Computed values

Crystal & Case & Theory & Remark & Largest displacement of a host atom [Å] & Strain energy of the host lattice [eV] \\
\hline
N_ad on RuAl(110) (mixed Al/Ru termination) & most favorable site, 1.3 N atoms nm⁻² & rev-vdW-DF2 & - & 0.17 & 0.19 \\
inward-diffusion transition state of C at the ferromagnetic Co(0001) surface & C coverage 2.1 atoms/nm², between the most stable surface site and the most stable subsurface site up to 2.15 Å deep & rev-vdW-DF2 & - & 0.29 & 1.06 \\
N_ad on TiSi(210) (mixed Si/Ti termination) & axes b < c < a, 1.0 N atoms/nm², most stable site & rev-vdW-DF2 & - & 0.18 & 0.30 \\
atomic H on the Mo/Si-terminated tetragonal MoSi2(110) surface & most favorable site, 1.9 H atoms nm⁻² & rev-vdW-DF2 & - & 0.04 & 0.02 \\
subsurface O interstitial in CoSi2(110) (Co/Si termination) & 1.2 O atoms/nm², lowest-energy site within 2.15 Å below the surface & rev-vdW-DF2 & - & 0.38 & 1.35 \\
interstitial Cl in the Ti(0001) subsurface & Cl areal density 1.9 nm⁻², energetically preferred site between 2.15 and 4.3 Å deep & rev-vdW-DF2 & magnetic, but relaxed without spin & 0.41 & 1.00 \\